First-principles data

BaGa$_{4}$O$_{7}$ (P6$_{3}$/m, hexagonal); DD-r2SCANH with spin-orbit coupling; calculated band-gap energy 6.32 eV
Cd2ZnBeSe4 (Pmn21); r²SCAN; modulus of rigidity (G) 24 GPa; tensile modulus 63 GPa